Calculated properties

gas-phase dissociative ionization e⁻ + InBr3(thf) → InBr3 + THF⁺ + 2 e⁻, thf: tetrahydrofuran
functional: ωB97M-V//ωB97X-D3(BJ)
remark: not checked against measurements
thermochemical threshold energy at 0 K: 10.35 eV

gas-phase dissociative electron attachment e⁻ + GaMe(OH)2 → GaMe(OH) + OH⁻
functional: CCSD(T)//ωB97X-D3(BJ)
remark: not checked against measurements
thermochemical threshold energy at 0 K: 2.80 eV

the gas-phase ion-pair formation e⁻ + InFI2 → InFI⁺ + I⁻ + e⁻
functional: CCSD(T)//ωB97X-D3(BJ)
remark: not checked against measurements
thermochemical threshold energy at 0 K: 7.64 eV

e + MoF5Cl → F + MoF4Cl+ + 2e (dissociative ionization, gas phase)
functional: r2SCAN-D4//ωB97X-D3(BJ)
remark: not checked against measurements
thermochemical threshold energy at 0 K: 13.25 eV

ionizing electron–Bi(SiH3) collision yielding SiH3⁺ + Bi + 2e in the gas phase
functional: PBE0-D3(BJ)//ωB97X-D3(BJ)
remark: not checked against measurements
thermochemical threshold energy at 0 K: 10.26 eV

dissociation of an isolated SbF2Br molecule into SbF2 and Br⁻ upon capture of a free electron
functional: CCSD(T)//ωB97X-D3(BJ)
remark: not checked against measurements
thermochemical threshold energy at 0 K: -0.25 eV

the gas-phase ion-pair formation e⁻ + TiF(NH2) → TiF⁺ + NH2⁻ + e⁻
functional: PBE0-D3(BJ)//ωB97X-D3(BJ)
remark: not checked against measurements
thermochemical threshold energy at 0 K: 10.37 eV

the gas-phase dissociative ionization e⁻ + SiH(vinyl) → SiH⁺ + C2H3 + 2 e⁻
functional: r2SCAN-D4//ωB97X-D3(BJ)
remark: not checked against measurements
thermochemical threshold energy at 0 K: 11.58 eV

the gas-phase dissociative electron attachment e⁻ + SiH3OO → SiH3O⁻ + O, parent molecule: silylperoxyl radical
functional: r2SCAN-D4//ωB97X-D3(BJ)
remark: not checked against measurements
thermochemical threshold energy at 0 K: -0.38 eV

dissociation of an isolated WOF4(AsH3) molecule into WOF3(AsH3) and F⁻ upon capture of a free electron
functional: B2GP-PLYP-D3(BJ)//ωB97X-D3(BJ)
remark: not checked against measurements
thermochemical threshold energy at 0 K: 1.81 eV

the gas-phase dissociative ionization e⁻ + WF5(OH) → WF4(OH) + F⁺ + 2 e⁻
functional: r2SCAN-D4//ωB97X-D3(BJ)
remark: not checked against measurements
thermochemical threshold energy at 0 K: 22.67 eV

gas-phase dissociative ionization e⁻ + InF3(OMe2) → InF3⁺ + Me2O + 2 e⁻
functional: PBE0-D3(BJ)//ωB97X-D3(BJ)
remark: not checked against measurements
thermochemical threshold energy at 0 K: 13.88 eV

gas-phase dissociative attachment (e + Ga(NCO)2 → NCO + Ga(NCO)⁻)
functional: B2GP-PLYP-D3(BJ)//ωB97X-D3(BJ)
remark: not checked against measurements
thermochemical threshold energy at 0 K: 1.87 eV

neutral Cl loss channel in DEA to gaseous BCl3(OH2) leaving BCl2(OH2)⁻ as a loosely bound complex
functional: ωB97M-V//ωB97X-D3(BJ)
remark: not checked against measurements
thermochemical threshold energy at 0 K: 3.41 eV

the gas-phase dissociative ionization e⁻ + BaBr → Ba⁺ + Br + 2 e⁻
functional: B2GP-PLYP-D3(BJ)//ωB97X-D3(BJ)
remark: not checked against measurements
thermochemical threshold energy at 0 K: 9.30 eV

gas-phase dissociative electron attachment e⁻ + HfCl3(OtBu) → HfCl3⁻ + OtBu
functional: r2SCAN-D4//ωB97X-D3(BJ)
remark: not checked against measurements
thermochemical threshold energy at 0 K: 4.26 eV